When a surface Si atom (bonded to H and 2 Si, and to C of the adsorbate; 1.4 Å below the adsorbate-free surface's top heavy atom) beside reacted CH2 (inserted into a surface Si-Si bond) on OH- and H-passivated Si(100)-2×1 (one of each per dimer, OH lining one side of the row and H the other) (adsorbed at a surface density of 0.85 × 10¹⁴ per cm²) is calculated with r2SCAN+rVV10 (remark: the surface is metastable, as it has a lower form; other products may be lower), the bond length d(Si-H) is 1.50 Å, the length of the Si–Si bond is 2.35 Å and the r(Si_surf–C_ads) is 1.89 Å. We ran r2SCAN+rVV10 on a Si atom (bonded to 2 H and 2 I, and to 4 W of the surface) of intact adsorbed SiH2I2 on clean W(110) (adsorbed at a surface density of 0.88 × 10¹⁴ per cm²) (remark: at best metastable, as a reacted form is lower) and found that its bond length d(Si-H) is 1.69 Å, its bond length d(Si-I) is 2.62 Å, its closest Si–W contact distance to the surface is 2.47 Å, its longest Si–W(surf) bond length is 2.88 Å and its height along the surface normal, measured from the adsorbate-free slab's topmost heavy atom is 1.8 Å.